First-principles data

Formula, Space group, System, Method, Remark, Result, experimental value
PbSn4S5, I4, "neutral S vacancy (next to 1 Pb and 5 Sn), 30-atom cell", HISS, "doubtful: the cells may differ in a second way, such as a distortion that only some of them made, so their differences needn't come from the stated change", calculated widest DOS gap near the Fermi level EF 0.495 eV; calculated electronic gap between occupied and empty levels 0.495 eV, -
KAuC2, P4/mmm, -, DD-r2SCANH, -, calculated widest DOS gap near the Fermi level EF 3.548 eV; calculated electronic gap between occupied and empty levels 3.548 eV, -
ScYRb₂Se₄, "P2/m, no. 10", "point defect Lu_Sc, 1 in 4", HSE06, -, calculated widest DOS gap near the Fermi level EF 2.611 eV; calculated electronic gap between occupied and empty levels 2.611 eV, -
Ga₇P₂As₅, "Cm, no. 8", -, PBEsol+D3(BJ), -, calculated widest DOS gap near the Fermi level EF 0.733 eV; calculated electronic gap between occupied and empty levels 0.733 eV, -
Ge₂N₂O, "Cmc2₁, no. 36", "point defect Re_Ge, 25% Re", HSE06, -, calculated widest DOS gap near the Fermi level EF 1.586 eV; calculated electronic gap between occupied and empty levels 1.586 eV; total spin moment ms of the cell 1 Bohr magnetons, -
ZnGaInO₄, "R3m, no. 160", "point defect Au_Ga, 1 in 4", HISS, -, calculated widest DOS gap near the Fermi level EF 3.942 eV; calculated electronic gap between occupied and empty levels 3.942 eV, undoped ZnGaInO4 (R-3m): band gap = 3.5 eV (single crystal)
ordered MoS₁.₅Te₀.₅, -, "point defect Re_Mo (next to 4 S and 2 Te) in a sheet, 1 in 12", HSE06, -, calculated widest DOS gap near the Fermi level EF 1.440 eV; calculated electronic gap between occupied and empty levels 0.000 eV, -
ordered Mg₂.₅Zn₀.₅N₂, "Pmmn, no. 59", "point defect P_N (6-fold site), 1 in 16", DD-r2SCANH, -, calculated widest DOS gap near the Fermi level EF 2.396 eV; calculated electronic gap between occupied and empty levels 2.396 eV, -